DFT results

Within HSE, In2SnPb (#22) is found to have an electronic density of states near the Fermi level (within about 0.4 eV) of 0.445 states/eV per atom and an alloy formation enthalpy from the I41/amd parent compounds InSn and InPb of 4.460 meV atom⁻¹.

Within r2SCAN+rVV10, SrIrCd2 (#8) is found to have an electronic density of states near the Fermi level (within about 0.4 eV) of 0.484 states/eV per atom.

Within HSE12, Ag10SiGe (#44) is found to have an electronic density of states near the Fermi level (within about 0.4 eV) of 0.276 states/eV per atom and an alloy formation enthalpy from the P-62m parent compounds Ag5Si and Ag5Ge of 0.512 meV atom⁻¹.

Within HSE, A15 Mo3Al is found to have an electronic density of states near the Fermi level (within about 0.4 eV) of 0.377 states/eV per atom and a maximum zone-centre vibrational frequency of the computational cell of 358.9 cm⁻¹.

Within OFR2, Ti3FeRh2 (#123) is found to have an electronic density of states near the Fermi level (within about 0.4 eV) of 0.883 states/eV per atom.

Hf2N (#136) was studied in r²SCAN, where its electronic density of states near the Fermi level (within about 0.4 eV) equals 0.381 states/eV per atom and its maximum zone-centre vibrational frequency of the computational cell equals 559.4 cm⁻¹.

ZrNiSi2 (P4mm) was studied in GGA-PBEsol, where its electronic density of states near the Fermi level (within about 0.4 eV) equals 0.356 states/eV per atom, its VRH shear modulus G equals 61.35 GPa, its Hill-averaged Young's modulus equals 157.9 GPa, its maximum zone-centre vibrational frequency of the computational cell equals 358.7 cm⁻¹, its polycrystalline Poisson's ratio ν (Hill average) equals 0.287 and its polycrystalline longitudinal elastic wave velocity v_l equals 5.917 km s⁻¹.

Within GGA-PBEsol, Al2PN (#123) is found to have an electronic density of states near the Fermi level (within about 0.4 eV) of 0.183 states/eV per atom and a maximum zone-centre vibrational frequency of the computational cell of 544.3 cm⁻¹.

Ir2AgAuSn8 (#139) (+6.75% shear strain between [001] and [100]) was studied in vdW-DF-cx, where its electronic density of states near the Fermi level (within about 0.4 eV) equals 0.444 states/eV per atom.

NiAg3 (#12) was studied in r²SCAN, where its electronic density of states near the Fermi level (within about 0.4 eV) equals 0.615 states/eV per atom, its maximum zone-centre vibrational frequency of the computational cell equals 226.1 cm⁻¹ and its maximum local spin moment equals 0.542 Bohr magnetons.

Within HISS, Hf3ZrGe4Sb4 (I4mm) (at 1 GPa) is found to have an electronic density of states near the Fermi level (within about 0.4 eV) of 0.259 states/eV per atom.

Within LDA, L10 PdCu (#123) (remark: doubtful) is found to have an electronic density of states near the Fermi level (within about 0.4 eV) of 1.061 states/eV per atom.

Sn2Pb5Si (#160) was studied in HSE, where its electronic density of states near the Fermi level (within about 0.4 eV) equals 0.176 states/eV per atom.

Within BEEF-vdW, La3PSeS (#5) is found to have an electronic density of states near the Fermi level (within about 0.4 eV) of 0.555 states/eV per atom.

Within optB88-vdW, NbTiGe (#139) is found to have an electronic density of states near the Fermi level (within about 0.4 eV) of 0.680 states/eV per atom.

ZrTiNb4Mo6 (#12) was studied in optB88-vdW, where its electronic density of states near the Fermi level (within about 0.4 eV) equals 0.988 states/eV per atom.

Within GGA-PBEsol, Mg3Ni5PdSb3 (#44) is found to have an electronic density of states near the Fermi level (within about 0.4 eV) of 0.444 states/eV per atom, a VRH shear modulus G of 39.92 GPa, a Hill-averaged Young's modulus of 107.9 GPa, a maximum zone-centre vibrational frequency of the computational cell of 293.3 cm⁻¹, an alloy formation enthalpy from the Fm-3m parent compounds MgPd2Sb and MgNi2Sb of 13.19 meV atom⁻¹ and a polycrystalline Poisson's ratio ν (Hill average) of 0.352.

CaIn2SiGe (#12) was studied in rev-vdW-DF2, where its electronic density of states near the Fermi level (within about 0.4 eV) equals 0.175 states/eV per atom.

Within PBEsol+SOC, MgLu3O (R-3m) (on the lattice of MgGd3O) is found to have an electronic density of states near the Fermi level (within about 0.4 eV) of 0.763 states/eV per atom.

Within vdW-DF-cx, Ti4ZrMo3C4 (#160) is found to have an electronic density of states near the Fermi level (within about 0.4 eV) of 0.867 states/eV per atom.

Within r²SCAN, Ti3NiPd2Ge3 (#38) is found to have an electronic density of states near the Fermi level (within about 0.4 eV) of 0.598 states/eV per atom, a maximum zone-centre vibrational frequency of the computational cell of 281.8 cm⁻¹ and an alloy formation enthalpy from the P-62m parent compounds TiPdGe and TiNiGe of 2.759 meV atom⁻¹.

Within HSE12s, Ir10NiPt (#139) is found to have an electronic density of states near the Fermi level (within about 0.4 eV) of 0.722 states/eV per atom and an alloy formation enthalpy from the P4/mmm parent compounds Ir5Pt and Ir5Ni of 4.767 meV atom⁻¹.

Within r²SCAN, FeSi (Pm-3m) is found to have an electronic density of states near the Fermi level (within about 0.4 eV) of 0.471 states/eV per atom.

Within N12, Sr2Mg4Pt2SnPb (#38) is found to have an electronic density of states near the Fermi level (within about 0.4 eV) of 0.559 states/eV per atom and an alloy formation enthalpy from the I4mm parent compounds SrMg2PtSn and SrMg2PtPb of 1.805 meV atom⁻¹.